Simulation summary

Task: estimate the MACE-MPA-0 (machine-learned potential) result for Ge5Si4C (Imm2) (+1.5% biaxial strain in the (001) plane).
Answer: energy difference ΔE with respect to the unstrained lattice 2.709 meV/atom and mean biaxial stress (tension positive) 1.475 GPa

Task: estimate the MS-PBEl result for B2 PdAl (Pm-3m) (-0.8% biaxial strain in the (001) plane) (remark: doubtful: the k-mesh, or the interpolation on it, may be too coarse).
Answer: energy difference ΔE with respect to the unstrained lattice 0.160 meV/atom and mean biaxial stress (tension positive) -0.709 GPa

Task: estimate the MACE-MPA-0 (machine-learned potential) result for NpH3 (P-3m1) (+3.6% biaxial strain in the (0001) plane) (remark: doubtful).
Answer: energy difference ΔE with respect to the unstrained lattice 17.41 meV/atom and mean biaxial stress (tension positive) 7.339 GPa

Task: estimate the GFN1-xTB (tight binding) result for Rh7Ag (Fm-3m) (-2.4% biaxial strain in the (001) plane).
Answer: energy difference ΔE with respect to the unstrained lattice 13.63 meV/atom and mean biaxial stress (tension positive) -6.439 GPa

Q: What does EAM (force field) give for Heusler TiCu2Al (-2.4% biaxial strain in the (111) plane)?
A: The energy difference ΔE with respect to the unstrained lattice is 9.346 meV/atom and the mean biaxial stress (tension positive) is -4.591 GPa.

Q: What does PET-OMat-S (machine-learned potential) give for IrNiCu2 (C2/m) (-1% biaxial strain in the (100) plane)?
A: The energy difference ΔE with respect to the unstrained lattice is 3.251 meV/atom and the mean biaxial stress (tension positive) is -4.279 GPa.

Q: What does r2SCAN meta-GGA give for yttrium pentaphosphide (P21/m) (+2% uniaxial strain along [100])?
A: The energy difference ΔE with respect to the unstrained lattice is 2.350 meV/atom and the uniaxial stress σ (positive in tension) is 1.913 GPa.

Q: What does PET-MAD-S 1.6 (machine-learned potential) give for GaAlPAs (P3m1) (+3% biaxial strain in the (0001) plane)?
A: The energy difference ΔE with respect to the unstrained lattice is 20.14 meV/atom and the mean biaxial stress (tension positive) is 4.737 GPa.

Q: What does GFN1-xTB (tight binding) give for Ge3Si (P21/m) (+2% biaxial strain in the (001) plane)?
A: The energy difference ΔE with respect to the unstrained lattice is 8.042 meV/atom and the mean biaxial stress (tension positive) is 2.635 GPa.

Q: What does Tersoff (force field) give for silicon(IV) oxide (Cc) (+3% shear strain between [010] and [001])?
A: The energy difference ΔE with respect to the unstrained lattice is 1.143 meV/atom and the τ is 0.766 GPa.

Q: What does rVV10 give for C6H11NO2 (P-1) (+1.5% uniaxial strain along [010])?
A: The energy difference ΔE with respect to the unstrained lattice is 0.017 meV/atom.

Q: What does rigid-ion Morse (force field) give for ilmenite-type zinc tin trioxide (+0.5% uniaxial strain along [0001])?
A: The energy difference ΔE with respect to the unstrained lattice is 0.176 meV/atom and the uniaxial stress σ (positive in tension) is 1.003 GPa.

Task: estimate the PET-OMAD-S+D3(BJ) (machine-learned potential) result for δ-gallium monoselenide (+2.4% uniaxial strain along [1-100], other dimensions held).
Answer: energy difference ΔE with respect to the unstrained lattice 3.852 meV/atom and uniaxial stress σ (positive in tension) 2.189 GPa

Q: What does PET-OMat-S (machine-learned potential) give for GeBi2Se4 (R-3m) (-1.6% biaxial strain in the (0001) plane)?
A: The energy difference ΔE with respect to the unstrained lattice is 2.405 meV/atom and the mean biaxial stress (tension positive) is -0.947 GPa.

Task: estimate the PET-OMAD-S (machine-learned potential) result for Pd3ZnO6 (palladium zinc oxide) (Cmmm) (-1.5% uniaxial strain along [010]).
Answer: energy difference ΔE with respect to the unstrained lattice 1.813 meV/atom and uniaxial stress σ (positive in tension) -3.531 GPa

Task: estimate the PET-OMat-S (machine-learned potential) result for W2MoSiC4 (P3m1) (-1% biaxial strain in the (0001) plane).
Answer: energy difference ΔE with respect to the unstrained lattice 2.264 meV/atom and mean biaxial stress (tension positive) -3.018 GPa

Q: What does PET-MAD-S 1.6 (machine-learned potential) give for Ru2TaVO8 (ruthenium tantalum vanadium oxide) (Imm2) (+1.2% biaxial strain in the (010) plane)?
A: The energy difference ΔE with respect to the unstrained lattice is 5.346 meV/atom and the mean biaxial stress (tension positive) is 6.350 GPa.

Task: estimate the MACE-MPA-0 (machine-learned potential) result for intermetallic Hf2NbAl (Cmcm) (-2% uniaxial strain along [001]).
Answer: energy difference ΔE with respect to the unstrained lattice 3.843 meV/atom and uniaxial stress σ (positive in tension) -3.247 GPa

Q: What does PET-MAD-S 1.6 (machine-learned potential) give for intermetallic Mo4Ru5Al (P4/mmm) (+1.5% shear strain between [100] and [001])?
A: The energy difference ΔE with respect to the unstrained lattice is 0.974 meV/atom and the τ is 1.376 GPa.

Q: What does r2SCAN meta-GGA give for MgHg5S2Te4 (P3m1) (-1.2% biaxial strain in the (0001) plane)?
A: The energy difference ΔE with respect to the unstrained lattice is 2.232 meV/atom and the mean biaxial stress (tension positive) is -0.923 GPa.

Q: What does PET-OMat-S (machine-learned potential) give for zincblende SiGe (-1% uniaxial strain along [001])?
A: The energy difference ΔE with respect to the unstrained lattice is 0.621 meV/atom and the uniaxial stress σ (positive in tension) is -0.951 GPa.

Q: What does MEAM (force field) give for L12 TiPt3 (Pm-3m) (-1% uniaxial strain along [001])?
A: The energy difference ΔE with respect to the unstrained lattice is 0.763 meV/atom and the uniaxial stress σ (positive in tension) is -1.570 GPa.

Task: estimate the MACE-MPA-0 (machine-learned potential) result for intermetallic In6GaBi (P4/mmm) (+3% biaxial strain in the (100) plane).
Answer: energy difference ΔE with respect to the unstrained lattice 0.555 meV/atom and mean biaxial stress (tension positive) 0.170 GPa

Q: What does PET-MAD-S 1.6 (machine-learned potential) give for LaSO (Cmce) (+3.6% shear strain between [100] and [001])?
A: The energy difference ΔE with respect to the unstrained lattice is 2.148 meV/atom and the τ is 0.963 GPa.